Relaxed structures from a DFT study of the gas-phase ligand exchange MoH2(EtCp)2 + AlCl3 → MoH(EtCp)2Cl + AlHCl2

They can include metastable forms and fragments. Learned potentials proposed many of the starting structures.

A free molecule (14 C, 20 H and 1 Mo atoms, singlet), relaxed in ωB97X-D3(BJ):
35
pbc="F F F"
Mo 0.721 0.389 -0.404
C -3.134 -0.59 -0.897
H -4.178 -0.582 -0.545
H -2.51 -1.076 -0.131
H -3.099 -1.208 -1.808
C -2.642 0.829 -1.164
H -2.769 1.45 -0.264
H -3.263 1.292 -1.952
C -1.205 0.924 -1.608
C -0.451 -0.075 -2.291
H -0.805 -1.069 -2.556
C 0.826 0.492 -2.621
H 1.611 -0.006 -3.187
C 0.872 1.836 -2.128
H 1.68 2.554 -2.252
C -0.387 2.084 -1.502
H -0.687 3.015 -1.025
C -0.201 -0.453 3.416
H -0.88 -0.896 4.161
H -0.75 0.319 2.854
H 0.614 0.043 3.967
C 0.335 -1.523 2.47
H 0.901 -2.277 3.047
H -0.5 -2.061 1.994
C 1.246 -1.009 1.385
C 2.083 0.141 1.447
H 2.115 0.853 2.268
C 2.872 0.214 0.261
H 3.636 0.958 0.046
C 2.514 -0.916 -0.544
H 2.961 -1.184 -1.5
C 1.5 -1.663 0.142
H 1.044 -2.598 -0.181
H -0.64 0.077 0.507
H 0.57 1.718 0.599

A free molecule (14 C, 1 Cl, 19 H and 1 Mo atoms, singlet), relaxed in ωB97X-D3(BJ):
35
pbc="F F F"
Mo -0.644 0.637 -0.323
C 2.463 -0.011 2.147
H 2.153 -0.778 1.42
H 3.275 0.581 1.694
H 2.88 -0.521 3.029
C 1.28 0.868 2.541
H 1.616 1.636 3.26
H 0.514 0.27 3.059
C 0.618 1.581 1.391
C -0.664 2.188 1.436
H -1.364 2.081 2.261
C -0.941 2.844 0.211
H -1.839 3.41 -0.027
C 0.218 2.661 -0.616
H 0.372 3.104 -1.596
C 1.174 1.87 0.102
H 2.17 1.594 -0.238
C -0.763 -3.342 0.045
H -0.294 -4.275 0.394
H -1.764 -3.596 -0.336
H -0.899 -2.667 0.904
C 0.094 -2.681 -1.032
H 0.176 -3.349 -1.908
H 1.12 -2.528 -0.663
C -0.435 -1.358 -1.52
C 0.348 -0.305 -2.096
H 1.428 -0.327 -2.232
C -0.553 0.718 -2.539
H -0.275 1.613 -3.089
C -1.892 0.325 -2.206
H -2.812 0.863 -2.422
C -1.792 -0.955 -1.597
H -2.627 -1.504 -1.17
Cl -2.46 -0.12 1.159
H 0.121 -0.527 0.559

The reactants' complex (1 Al, 14 C, 3 Cl, 20 H and 1 Mo atoms, singlet), relaxed in ωB97X-D3(BJ):
39
pbc="F F F"
Mo -0.835 0.03 0.564
C 2.554 -2.035 -0.089
H 3.461 -2.385 -0.606
H 2.687 -0.968 0.142
H 2.487 -2.571 0.869
C 1.329 -2.278 -0.964
H 1.286 -3.345 -1.249
H 1.413 -1.72 -1.91
C -0.006 -1.968 -0.341
C -1.179 -1.605 -1.045
H -1.225 -1.378 -2.11
C -2.287 -1.602 -0.137
H -3.318 -1.369 -0.397
C -1.807 -1.942 1.15
H -2.394 -2.054 2.058
C -0.388 -2.131 1.033
H 0.278 -2.412 1.845
C 0.887 1.399 -2.689
H 1.78 1.665 -3.273
H 0.015 1.508 -3.355
H 0.971 0.34 -2.402
C 0.772 2.28 -1.449
H 1.676 2.193 -0.829
H 0.699 3.34 -1.748
C -0.417 1.973 -0.582
C -0.515 2.24 0.83
H 0.264 2.707 1.43
C -1.856 1.973 1.266
H -2.222 2.098 2.283
C -2.573 1.502 0.149
H -3.612 1.174 0.151
C -1.693 1.496 -0.982
H -1.963 1.172 -1.986
H 0.825 0.125 0.46
H -0.853 0.03 2.245
Al 1.032 0.495 2.495
Cl 1.728 -1.287 3.47
Cl 2.762 1.51 1.679
Cl 0.238 1.803 4.021
